Calculated properties

With G0W0 from HSE06 with spin-orbit coupling, we obtain for tetragonal Bi2GeMg in #122 (start: HSE06) an energy margin of the class assignment at the G0W0 level of 0.23 eV, an E_inv (G0W0, negative for inverted bands) of -0.88 eV and a lasting inversion energy E_inv at the G_0W_0 level of -0.23 eV. Calculations on hexagonal intermetallic MnFe6 in #187 with r2SCAN yield a total magnetic moment per atom of 2.7 μB/atom. With r2SCAN+rVV10, we obtain for orthorhombic intermetallic CuSn2Bi3 in #44 a total magnetic moment per atom of 0.0 μB/atom. With r2SCAN+rVV10, we obtain for Y2Sc2ZrP3 in C2/m a mass density of 4.34 g/cm3, a cohesion energy of 5.37 eV/atom and an electronic density of states at the Fermi level N(EF) of 0.52 per eV per atom.